Computed values

PtCo₄Al₅ (No. 83)
functional: PBEsol+DMFT
maximum long-time d-shell magnetic moment in the paramagnetic phase: 0.291 Bohr magnetons
largest instantaneous d-shell moment m_inst: 1.332 Bohr magnetons
quasiparticle mass renormalization: 1.579

Os₄FeGa₅ (No. 123)
functional: PET-OMat-S (machine-learned potential)
Voigt–Reuss–Hill shear modulus: 71.55 GPa
E_Hill: 190.4 GPa
elastic tensor component C11: 251.2 GPa
elastic tensor component C12: 129.3 GPa
elastic tensor component C13: 165.8 GPa
elastic tensor component C33: 280.7 GPa

Cs₂SnCl₃Br (No. 107)
functional: r2SCAN+D3(BJ)
harmonic mean of the directional hole effective masses: 0.212 m_0

barium chromate (No. 88), under uniaxial strain of -0.5% in the [100] direction
functional: r²SCAN
remark: doubtful
harmonic mean of the directional hole effective masses: 2.416 m_0

CdZnTe₂ (No. 31)
functional: HSE06
E − E(I4̄2d ordering): 4.095 meV/atom

Pb₇SnS₆Se₂ (No. 10)
functional: MACE-MPA-0 (machine-learned potential)
Voigt–Reuss–Hill shear modulus: 23.39 GPa
E_Hill: 60.44 GPa
isotropic Poisson ratio (VRH): 0.292
longitudinal wave velocity of the polycrystalline aggregate: 3.329 km s⁻¹
transverse wave speed c_T in a polycrystalline solid: 1.805 km s⁻¹
Debye temperature from elastic wave velocities: 198.1 K

PbCu₂SiTe₄ (No. 23)
functional: r²SCAN
median ħω of optical transitions: 2.826 eV

Ni₅AuIn₂ (No. 139)
functional: HISS
remark: doubtful
bulk modulus B_0: 111 GPa

HfSn₂S₄Se₂ (No. 164)
functional: rev-vdW-DF2
mean atomic volume: 23.8 A^3/atom

AgCu2Sn4 (R-3m)
functional: r²SCAN
formation enthalpy: 0.07 eV atom⁻¹

NpI3 (P63/m)
functional: r²SCAN
remark: not the ground state
largest on-site spin moment: 3.995 Bohr magnetons

GaAl₅P₅As (No. 156), -3.6% (0001) biaxial strain
functional: MS2
electron effective mass: 0.32 m_0